First-principles data

RPBE ΔSCF on r²SCAN+rVV10 geometries run on uncovered (110) face of tungsten, C atom (in C8H21N2Si; bonded to 3 H and C, and to W of the surface) of reacted SiH2(NEt2)2 (split into C8H21N2Si (on W) and H (on W)), adsorbate coverage of 0.67 per nm² (remark: its lab check passed, but had no case like this; other products may be lower) finished: core-level C 1s binding energy (from the Fermi level, calibrated to one measured line) = 285.12 eV
r²SCAN ΔSCF on r²SCAN+rVV10 geometries run on uncovered (111) face of copper, C atom (bonded to O and 3 C; one of 4 alike) of intact adsorbed Hf(OtBu)4, adsorbate coverage of 0.67 per nm² (remark: its lab check passed, but had no case like this; a charge-transfer final state, so the main line may lie higher) finished: core-level C 1s binding energy (from the Fermi level, calibrated to one measured line) = 286.71 eV
HSE06 ΔSCF on r²SCAN+rVV10 geometries run on Si₃N₄(0001) (β phase, NH₂: 6.0 nm⁻², NH: 6.0 nm⁻²), C atom (in C12H29N3Ta; bonded to 2 H, N and C; one of 4 alike) of the adsorbed product of the step N-H* + Ta(NtBu)(NEt2)3 → N-Ta(NtBu)(NEt2)2* + HNEt2, adsorbate coverage of 0.67 per nm² (remark: its lab check passed, but had no case like this; the product may have lower forms) finished: core-level C 1s binding energy (from the vacuum level of the adsorbate-free surface, calibrated to one measured line) = 290.04 eV
HSE06 ΔSCF on r²SCAN+rVV10 geometries run on amorphous Al2O3 with 7.2 OH per nm², C atom (in a molecule with no bond to the surface; bonded to H, 2 C and Ru; one of 5 alike) of intact adsorbed (2,4-dimethylpentadienyl)(ethylcyclopentadienyl)ruthenium, coverage 0.90 per nm² (remark: its lab check passed, but had no case like this; one small patch, and a learned potential made the glass; the surface is metastable, as it has a lower form) finished: core-level C 1s binding energy (from the vacuum level of the adsorbate-free surface, calibrated to one measured line) = 289.75 eV
r²SCAN ΔSCF on r²SCAN+rVV10 geometries run on α-cristobalite SiO2(101) with 4.9 OCH3 per nm², surface C atom (bonded to 3 H, and to O of the adsorbate; 0.7 Å above the adsorbate-free surface's top heavy atom) beside reacted H2O (split into CH4O (with CH3 from the slab, with no bond to the surface) and H (on O)), coverage 0.61 per nm² (remark: its lab check passed, but had no case like this; other products may be lower) finished: core-level C 1s binding energy (from the vacuum level of the adsorbate-free surface, calibrated to one measured line) = 291.26 eV
PBEsol ΔSCF on r²SCAN+rVV10 geometries run on hydroxylated monoclinic HfO₂ (-111) facet with 2.3 terminal OH and 2.3 μ-OH groups per nm², C atom (in C7H11NZr; bonded to H, 2 C and Zr; one of 5 alike) of the adsorbed product of the step O-H* + O-Zr(C5H5)(NMe2)2* → (O)2Zr(C5H5)(NMe2)* + HNMe2 (earlier: ZrCp(NMe2)3 binds at O-H and loses NMe2 as HNMe2), adsorbate coverage of 0.76 per nm² (remark: its lab check passed, but had no case like this; the product may have lower forms) finished: core-level C 1s binding energy (from the vacuum level of the adsorbate-free surface, calibrated to one measured line) = 289.43 eV
HSE06 ΔSCF on r²SCAN+rVV10 geometries run on clean MgO(100) slab, C atom (bonded to 2 H, C and Ga; one of 3 alike) of intact adsorbed GaEt3, adsorbate coverage of 0.71 per nm² (remark: its lab check passed, but had no case like this) finished: core-level C 1s binding energy (from the vacuum level of the adsorbate-free surface, calibrated to one measured line) = 287.99 eV
r²SCAN ΔSCF on r²SCAN+rVV10 geometries run on uncovered (111) face of rhodium, C atom (in C8H13Pt; bonded to 3 C and Pt) of the adsorbed product of the step Pt(MeCp)Me3 → Pt(MeCp)Me2* + Me*, adsorbate coverage of 1.01 per nm² (remark: its lab check passed, but had no case like this; the product may have lower forms; a charge-transfer final state, so the main line may lie higher) finished: core-level C 1s binding energy (from the Fermi level, calibrated to one measured line) = 284.04 eV
HSE06 ΔSCF on r²SCAN+rVV10 geometries run on amorphous InGaZnO4 with 6.9 OH per nm², C atom (in a molecule with no bond to the surface; bonded to O and Co; one of 2 alike) of intact adsorbed CoCp(CO)2, coverage 0.86 per nm² (remark: its lab check passed, but had no case like this; one small patch, and a learned potential made the glass; the surface is metastable, as it has a lower form; less sure, as electrons probably drifted into a level that the hole pulls down) finished: core-level C 1s binding energy (from the vacuum level of the adsorbate-free surface, calibrated to one measured line) = 292.90 eV
HSE06 ΔSCF on r²SCAN+rVV10 geometries run on Si0.5Ge0.5(100)-(2×1), with one Cl on each dimer atom, C atom (in C4H10AlO; bonded to 3 H and C; one of 2 alike) of reacted AlMe2(OiPr) (split into C4H10AlClO (with Cl from the slab, with no bond to the surface) and CH3 (on Ge)), coverage 0.82 per nm² (remark: its lab check passed, but had no case like this; one random arrangement of the alloy; other products may be lower) finished: core-level C 1s binding energy (from the vacuum level of the adsorbate-free surface, calibrated to one measured line) = 289.52 eV
RPBE ΔSCF on r²SCAN+rVV10 geometries run on clean NiAl(110) slab, C atom (in a molecule with no bond to the surface; bonded to 3 H and N; C-N 1.44 Å; one of 8 alike) of intact adsorbed Ta(NMe2)5, adsorbate coverage of 1.08 per nm² (remark: its lab check passed, but had no case like this) finished: core-level C 1s binding energy (from the Fermi level, calibrated to one measured line) = 284.80 eV
HSE06 ΔSCF on r²SCAN+rVV10 geometries run on bare AlN(10-10), C atom (in C2H5Zn; bonded to 2 H, C and Zn) of the adsorbed product of the step ZnEt2 → ZnEt* + Et*, coverage 1.08 per nm² (remark: its lab check passed, but had no case like this; the product may have lower forms) finished: core-level C 1s binding energy (from the vacuum level of the adsorbate-free surface, calibrated to one measured line) = 289.19 eV
PBEsol ΔSCF on r²SCAN+rVV10 geometries run on uncovered (110) face of molybdenum, C atom (bonded to H and 2 C, and to Mo of the surface; one of 2 alike) of intact adsorbed Ru(EtCp)2, adsorbate coverage of 0.89 per nm² (remark: its lab check passed, but had no case like this; partly dissociated, with a bond stretched by over 18%) finished: core-level C 1s binding energy (from the Fermi level, calibrated to one measured line) = 283.87 eV
r²SCAN ΔSCF on r²SCAN+rVV10 geometries run on clean GaN(10-10) slab, C atom (bonded to H, 2 C and Pt) of intact adsorbed Pt(MeCp)Me3, adsorbate coverage of 1.01 per nm² (remark: its lab check passed, but had no case like this; partly dissociated, with a bond stretched by over 18%; at best metastable, as a reacted form is lower) finished: core-level C 1s binding energy (from the vacuum level of the adsorbate-free surface, calibrated to one measured line) = 289.10 eV
PBEsol ΔSCF on r²SCAN+rVV10 geometries run on Ge(100)-(2×1) with every dimer capped by one OH and one H, the OH groups aligned on one side of the row, C atom (in C9H21O3Ti; bonded to H, O and 2 C; one of 3 alike) of the adsorbed product of the step O-H* + Ti(OiPr)4 → O-Ti(OiPr)3* + iPrOH, adsorbate coverage of 0.78 per nm² (remark: its lab check passed, but had no case like this; the product may have lower forms) finished: core-level C 1s binding energy (from the vacuum level of the adsorbate-free surface, calibrated to one measured line) = 291.27 eV
r²SCAN ΔSCF on r²SCAN+rVV10 geometries run on fluorinated wurtzite ZnO(10-10) slab, 11.9 F per nm², C atom (bonded to 3 H and Si; one of 2 alike) of intact adsorbed SiMe2(NMe2)2, adsorbate coverage of 0.75 per nm² (remark: its lab check passed, but had no case like this; the surface is metastable, as it has a lower form; a bond of the surface opens) finished: core-level C 1s binding energy (from the vacuum level of the adsorbate-free surface, calibrated to one measured line) = 290.98 eV
r²SCAN ΔSCF on r²SCAN+rVV10 geometries run on adsorbate-free cubic-phase TaN(100) with structural distortion, C atom (bonded to H and 2 C, and to Ta of the surface) of intact adsorbed Pt(MeCp)Me3, adsorbate coverage of 0.65 per nm² (remark: its lab check passed, but had no case like this; the thin slab distorts; the surface is metastable, as it has a lower form; partly dissociated, with a bond stretched by over 18%; the slab is probably too thin, so it may be 0.4 eV off) finished: core-level C 1s binding energy (from the Fermi level, calibrated to one measured line) = 284.15 eV
RPBE ΔSCF on r²SCAN+rVV10 geometries run on clean (010) face of orthorhombic NiSi (Pnma, shortest axis b), C atom (bonded to H, 2 C and Hf; one of 5 alike) of intact adsorbed HfCp(NMe2)3, adsorbate coverage of 0.44 per nm² (remark: its lab check passed, but had no case like this; the thin slab distorts; the surface is metastable, as it has a lower form; a charge-transfer final state, so the main line may lie higher) finished: core-level C 1s binding energy (from the Fermi level, calibrated to one measured line) = 285.23 eV
RPBE ΔSCF on r²SCAN+rVV10 geometries run on uncovered (110) face of tantalum, C atom (bonded to H and 2 O, and to Ta of the surface) of intact adsorbed HCOOH, adsorbate coverage of 0.81 per nm² finished: core-level C 1s binding energy (from the Fermi level, calibrated to one measured line) = 286.94 eV
RPBE ΔSCF on r²SCAN+rVV10 geometries run on uncovered (0001) face of ruthenium, C atom (bonded to H, 2 C and Hf, and to Ru of the surface) of intact adsorbed Hf(MeCp)2Me(OMe), adsorbate coverage of 0.63 per nm² (remark: its lab check passed, but had no case like this; partly dissociated, with a bond stretched by over 18%; at best metastable, as a reacted form is lower) finished: core-level C 1s binding energy (from the Fermi level, calibrated to one measured line) = 284.51 eV
r²SCAN ΔSCF on r²SCAN+rVV10 geometries run on dimerized Si(100) (2×1) with a monolayer of F, one on each dimer atom, C atom (in C6H18N3Ti; bonded to 3 H and N; one of 6 alike) of reacted Ti(NMe2)4 (split into C6H18FN3Ti (with F from the slab, with no bond to the surface) and C2H6N (on Si)), adsorbate coverage of 0.85 per nm² (remark: its lab check passed, but had no case like this; other products may be lower) finished: core-level C 1s binding energy (from the vacuum level of the adsorbate-free surface, calibrated to one measured line) = 291.45 eV
r²SCAN ΔSCF on r²SCAN+rVV10 geometries run on clean GaAs(110) slab, C atom (bonded to 3 H and C; 2.7 Å above the adsorbate-free surface's top heavy atom) of intact adsorbed AlEt3, adsorbate coverage of 0.74 per nm² (remark: its lab check passed, but had no case like this; partly dissociated, with a bond stretched by over 18%) finished: core-level C 1s binding energy (from the vacuum level of the adsorbate-free surface, calibrated to one measured line) = 289.97 eV
r²SCAN ΔSCF on r²SCAN+rVV10 geometries run on bare 4H-SiC(11-20), C atom (in C5H7O2; bonded to O and 3 C; one of 2 alike) of reacted acetylacetone (enol) (split into C5H7O2 (on C and Si) and H (on C)), adsorbate coverage of 0.93 per nm² (remark: other products may be lower) finished: core-level C 1s binding energy (from the vacuum level of the adsorbate-free surface, calibrated to one measured line) = 291.12 eV, core-level C 1s binding-energy shift (relative to the substrate's own line) = 3.31 eV, initial-state part of the C 1s shift (relative to the substrate's own line) = 2.29 eV, final-state (screening) part of the C 1s shift (relative to the substrate's own line) = 1.02 eV
PBEsol ΔSCF on r²SCAN+rVV10 geometries run on hydroxylated m-ZrO₂(-111) at a bridging OH coverage of 4.5 nm⁻², C atom (bonded to 3 H and C; one of 3 alike) of intact adsorbed (3-aminopropyl)triethoxysilane, adsorbate coverage of 0.75 per nm² (remark: its lab check passed, but had no case like this; a bond of the surface opens) finished: core-level C 1s binding energy (from the vacuum level of the adsorbate-free surface, calibrated to one measured line) = 289.94 eV